Simulation summary

α-cristobalite SiO₂(101) slab bearing 4.9 single silanols (≡Si-OH) per square nanometer of surface, band of the Si-O stretch of OH bonded to Si (mixed with the motion of the slab's own bonds; 2 modes per cell) at the reacting site before the step O-HfCl3* + NH3 → O-HfCl2(NH2)* + HCl (earlier: HfCl4 binds at O-H and loses Cl as HCl), 1.6 nm² supercell by GGA-PBEsol -> average length of the stretching bonds 1.623 Å